Formula  System  Functional  Remark  Result
a shorted capacitor of tetragonal (P4mm) PbZr0.5Ti0.5O3 (001) between NiO2-ended LaNiO3(001) electrodes  17 cation planes thick, ending in PbO, ordered alloy, cubic perovskite LaNiO3 strained to fit the film, abrupt single-domain model, planes counted from the interface that the polarization points away from  r²SCAN+rVV10  not checked against measurements; the electrode is strained by up to 5.1%  average atoms-in-molecules (AIM) charge per cation in cation layer 13 1.40 e; average atoms-in-molecules (AIM) charge per cation in cation layer 14 2.46 e; average atoms-in-molecules (AIM) charge per cation in cation layer 15 1.40 e; average atoms-in-molecules (AIM) charge per cation in cation layer 16 2.46 e; average atoms-in-molecules (AIM) charge per cation in cation layer 17 1.38 e
a shorted capacitor of tetragonal (P4mm) BaTiO3 (001) between V(001) electrodes  16 cation planes thick, ending in TiO2 below and BaO above, bcc V strained to fit the film, abrupt single-domain model, polarized away from the top interface, reached by spontaneous reversal from the opposite polarity, planes counted from the interface that the polarization points away from  r²SCAN+rVV10  not checked against measurements; the electrode is strained by up to 5.9%  average atoms-in-molecules (AIM) charge per cation in cation layer 13 1.56 e; average atoms-in-molecules (AIM) charge per cation in cation layer 14 2.27 e; average atoms-in-molecules (AIM) charge per cation in cation layer 15 1.57 e; average atoms-in-molecules (AIM) charge per cation in cation layer 16 1.82 e